At the PBEsol level, Co3Pd2Ge2Si3 (Cmmm) (at the lattice parameters of Ru3Pd2Ge2Si3) shows a mean distance to the nearest neighbour of 2.498 Å and a mean distance from the Co site to its 8 nearest neighbours of 2.528 Å.